DFT results

Crystal, Symmetry, Case, Functional, Remark, Relative energy (lowest-energy terrace adatom site set to zero) [eV]
Rh, Fm-3m, "Sn impurity on the (111) surface, unreconstructed, with the B step (close-packed, with a triangular microfacet), on the vicinal (332) surface with terraces 12.3 Å wide, one Sn per 8.0 Å of step, with Sn as an adatom on the terrace, in an fcc hollow", DFT (PBEsol), not checked against measurements; on a coarse k-mesh, 0.03